DFT results

tetragonal Ti3Ge(100)/orthorhombic indium(I) bromide (010) interface by r2SCAN+rVV10 -> shortest distance across 2.51 Å, interface dipole -0.43 eV